Crystal & System & Functional & Remark & Result \\
\hline
bare tetragonal SrTiO3(001), TiO2-ended & ordered monolayer of the sulfonic acid C18H38O3S (R-SO3H → RSO3* + H*, R = octadecyl, H* on a surface anion) & optB88-vdW on rev-vdW-DF2 geometries & this kind of calculation missed its lab check & packing density with the lowest energy per molecule among 2.2, 3.3 and 4.95 3.30 molecules/nm² \\
bare Ni(111) & ordered monolayer of the alcohol C4H10O (R-OH → RO* + ½ H2, R = butyl) & r2SCAN+rVV10 on rev-vdW-DF2 geometries & this kind of calculation missed its lab check & packing density with the lowest energy per molecule among 3.85, 4.81 and 5.5 4.81 molecules/nm² \\
Au(111) (clean surface) & ordered monolayer of the phosphonic acid C11H25O4P (R-PO(OH)2 → RPO3H* + ½ H2, R = 11-hydroxyundecyl) & optB88-vdW on rev-vdW-DF2 geometries & this kind of calculation missed its lab check; without the herringbone reconstruction & packing density with the lowest energy per molecule among 3.43, 3.92 and 4.58 4.58 molecules/nm² \\
adsorbate-free monoclinic ZrO$_2$(-111) surface & ordered monolayer of the thiol C11H22S (R-SH → RS* + H*, R = undec-10-enyl, H* on a surface anion) & BEEF-vdW on rev-vdW-DF2 geometries & this kind of calculation missed its lab check; at one density or more, protons moved, so the layer isn't quite the equation's product & grafting density that minimizes the energy per molecule (candidates 2.25 and 4.51) 2.25 molecules/nm² \\
bare (110)-oriented RuO$_2$ surface & ordered monolayer of the thiol C8H18S (R-SH → RS* + H*, R = octyl, H* on a surface anion) & BEEF-vdW on rev-vdW-DF2 geometries & this kind of calculation missed its lab check; r2SCAN+rVV10's magnetism here may be an artefact; at one density or more, a packing that reacted further is lower, so the layer may not last; at one density or more, without spin, though the layer may be magnetic & packing density with the lowest energy per molecule among 2.55, 3.4 and 5.1 2.55 molecules/nm² \\
bare rutile SnO$_2$(110) & ordered monolayer of the carboxylic acid C12H24O3 (R-COOH → RCOO* + H*, R = 11-hydroxyundecyl, H* on a surface anion) & BEEF-vdW on rev-vdW-DF2 geometries & this kind of calculation missed its lab check; sensitive to the slab's thickness; at one density or more, not every molecule is bonded to the surface; at one density or more, protons moved, so the layer isn't quite the equation's product & packing density with the lowest energy per molecule among 2.33, 3.11 and 4.66 2.33 molecules/nm² \\
Al(111) (clean surface) & ordered monolayer of the thiol C18H38S (R-SH → RS* + ½ H2, R = octadecyl) & r2SCAN+rVV10 on rev-vdW-DF2 geometries & this kind of calculation missed its lab check & packing density with the lowest energy per molecule among 3.63, 4.15 and 4.84 3.63 molecules/nm² \\
clean wurtzite ZnO(10-10) slab & ordered monolayer of the carboxylic acid C7H5F9O2 (R-COOH → RCOO* + H*, R = 1H,1H,2H,2H-perfluorohexyl, H* on a surface anion) & BEEF-vdW on rev-vdW-DF2 geometries & this kind of calculation missed its lab check & packing density with the lowest energy per molecule among 1.99, 2.39 and 2.98 1.99 molecules/nm² \\
Cu(110) (clean surface) & ordered monolayer of the thiol C4H10S (R-SH → RS* + ½ H2, R = butyl) & rev-vdW-DF2 & this kind of calculation missed its lab check; without the metal adatoms that real thiolates bind & packing density with the lowest energy per molecule among 3.72, 4.46 and 5.58 4.46 molecules/nm² \\
bare Co(0001) & ordered monolayer of the phosphonic acid C11H26NO3P (R-PO(OH)2 → RPO3H* + ½ H2, R = 11-aminoundecyl) & r2SCAN+rVV10 on rev-vdW-DF2 geometries & this kind of calculation missed its lab check & packing density with the lowest energy per molecule among 3.17, 3.81 and 4.76 3.81 molecules/nm² \\
bare (10-10)-oriented GaN surface & ordered monolayer of the thiol C11H22S (R-SH → RS* + H*, R = undec-10-enyl, H* on a surface anion) & rev-vdW-DF2 & this kind of calculation missed its lab check & packing density with the lowest energy per molecule among 2.43, 3.04 and 4.06 3.04 molecules/nm² \\
bare (110)-oriented RuAl surface & ordered monolayer of the carboxylic acid C9H18O2 (R-COOH → RCOO* + ½ H2, R = octyl) & optB88-vdW on rev-vdW-DF2 geometries & this kind of calculation missed its lab check; r2SCAN+rVV10's magnetism here may be an artefact & packing density with the lowest energy per molecule among 3.19, 3.99 and 5.32 5.32 molecules/nm² \\
Mo(110) (clean surface) & ordered monolayer of the carboxylic acid C8H8O2 (R-COOH → RCOO* + ½ H2, R = benzyl) & BEEF-vdW on rev-vdW-DF2 geometries & this kind of calculation missed its lab check; at one density or more, a carboxylate has bent over, and binds through its carbon too & packing density with the lowest energy per molecule among 3.58, 4.09 and 4.77 4.09 molecules/nm² \\
Rh(111) (clean surface) & ordered monolayer of the carboxylic acid C12H24O3 (R-COOH → RCOO* + ½ H2, R = 11-hydroxyundecyl) & r2SCAN+rVV10 on rev-vdW-DF2 geometries & this kind of calculation missed its lab check & packing density with the lowest energy per molecule among 4.02, 4.6 and 5.36 4.02 molecules/nm² \\
bare rutile GeO2(110) & ordered monolayer of the sulfonic acid C10H5F17O3S (R-SO3H → RSO3* + H*, R = 1H,1H,2H,2H-perfluorodecyl, H* on a surface anion) & rev-vdW-DF2 & this kind of calculation missed its lab check; sensitive to the slab's thickness & packing density with the lowest energy per molecule among 2.24, 2.8 and 3.74 2.24 molecules/nm² \\
bare (100)-oriented TiN surface & ordered monolayer of the carboxylic acid C12H25NO2 (R-COOH → RCOO* + ½ H2, R = 11-aminoundecyl) & BEEF-vdW on rev-vdW-DF2 geometries & this kind of calculation missed its lab check & packing density with the lowest energy per molecule among 3.2, 3.74 and 4.48 3.74 molecules/nm² \\